Computed values

hcp rhodium / DFT-LDA / lowest optical phonon at the zone centre (negative if imaginary) 159.3 cm⁻¹
GaS, sheet, +0.5% uniaxial strain in its plane, at right angles to a shortest lattice vector / GGA-PBE / lowest optical phonon at the zone centre (negative if imaginary) 67.65 cm⁻¹